Simulation summary

Crystal; Symmetry; System; observed; Theory; Remark; low-frequency dielectric constant
antifluorite PtK2Cl6; -; -; -; PBE; -; 9.7
AgI; F-43m; +1.5% biaxial strain in the (001) plane; unstrained AgI (zinc blende, F-43m): static permittivity 7; PBE; -; 7.6
cristobalite-type BAsO4; I-4; +1% biaxial strain in the (110) plane; -; PBEsol; -; 5.8
CaMg2PBi; P3m1, #156; -; -; PBEsol; doubtful; 18.4